Formula & Symmetry & Method & Interband part of Im ε(ω) at a photon energy of 3 eV & Interband part of Im ε(ω) at a photon energy of 5 eV \\
\hline
Ba$_{2}$Pd$_{4}$GaSn & P$\bar{3}$m1 & DFT-r2SCAN & 5.7 & 4.7 \\